Calculated properties

ZnTiN2 (zinc titanium nitride) [P-4m2, #115], reaction: uptake_O2
functional: the RPA on a reaction (on r2SCAN's orbitals, with some energies from r2SCAN)
remark: with the correction of another form of a product
−ΔE_RPA for O2 uptake: 6.44 eV per molecule

In2Se3 [R3m], reaction: uptake_O2
functional: the RPA on a reaction (on r2SCAN's orbitals, with some energies from r2SCAN+rVV10)
remark: with the correction of another form of a product
−ΔE_RPA for O2 uptake: 4.07 eV per molecule